Compound  Symmetry  Case  Method  Result
pyrite-type CdS2  -  uniaxially strained by +1% along [111]  GGA-PBEsol  lowest optical phonon at the zone centre (negative if imaginary) 51.90 cm⁻¹; mean electronic relative permittivity 8.049; long-wavelength refractive index (mean over directions) 2.837
wurtzite mercury telluride  P63mc  keeping the CdTe lattice  PET-MAD-S 1.6 (machine-learned potential)  lowest optical phonon at the zone centre (negative if imaginary) 21.53 cm⁻¹